Computed values

Task: estimate the r²SCAN result for ScN in Fm-3m (in shear on (001) along [110], other stresses relaxed).
Answer: shear modulus G at small strain 180 GPa

Task: estimate the r²SCAN result for an O atom (bonded to 3 Ga; 3.93 Å from the defect) at an O vacancy (charge 0; the missing O was bonded to 1 In and 2 Ga; nearest metals Ga at 1.5 Å, In at 1.9 Å, Ga at 2.4 Å, In at 3.2 Å and Ga at 3.6 Å) in amorphous In-Ga oxide (In:Ga = 1:2) (remark: not checked against measurements; a learned potential made the glass; with the core hole its sign may differ).
Answer: initial-state oxygen 1s core-electron binding energy minus its mean value in the film without defects 0.19 eV and O 1s binding energy shift in the initial-state approximation, relative to the same atom without the defect -0.01 eV

Q: What does r²SCAN give for V_O + H near the interface of m-HfO2(001) on amorphous SiO2 (distance to interface 1 = 5.9 Å, in m-HfO2) (remark: one site in one model; a metastable level in HSE06; the passivant doesn't stay bonded at the defect; its depth differs with its charge; the same calculation in HSE06 missed its lab check)?
A: The trap energy above the monoclinic HfO2 valence band, +3/+2 transition is 2.72 eV and the trap energy above the monoclinic HfO2 valence band, +2/+1 transition is 0.24 eV.

Q: What does HSE06 ΔSCF give for an O atom (bonded to 2 Al at 1.82 to 1.90 Å and 2 Ga at 2.17 to 2.20 Å; 5.0 Å from the defect's centre; 1.2 Å into the amorphous Al2O3 from the interface) at interstitial H (charge +1; 0.5 Å into the amorphous Al2O3 from the interface) in a stack of a-Al2O3 on (-201)-oriented β-Ga2O3 (remark: atoms' shifts narrowly missed their lab check; one small model of the interface; the glass has partly ordered)?
A: The E_B(O 1s, with defect) − E_B(O 1s, same atom without defect) is 0.25 eV.